Simulation summary

A neutral Sb atom on Si's site in H-terminated Si(001)-(2×1) under +3.0% in-plane strain (cell cross-section 2.51 nm² parallel to the surface) was studied in HSE06-D3(BJ)//r2SCAN+rVV10 (remark: r2SCAN+rVV10 missed its lab check; its electronic state is in doubt), where its segregation energy from the ninth atomic layer to the top atomic layer (negative if favourable) equals 0.36 eV, its segregation energy from the ninth atomic layer to the second atomic layer (negative if favourable) equals -0.05 eV, its segregation energy from the ninth atomic layer to the third atomic layer (between the dimer rows) (negative if favourable) equals -0.10 eV, its segregation energy from the ninth atomic layer to the third atomic layer (under a dimer row) (negative if favourable) equals 0.10 eV, its segregation energy from the ninth atomic layer to the fourth atomic layer (between the dimer rows) (negative if favourable) equals -0.09 eV and its segregation energy from the ninth atomic layer to the fourth atomic layer (under a dimer row) (negative if favourable) equals 0.09 eV.